Pa-3 PtP2(100) on F-43m CdS(100) was studied in r²SCAN+rVV10 with HSE06 band edges, where its valence offset (film less substrate) equals 0.821 eV and its conduction offset (film less substrate) equals 0.469 eV.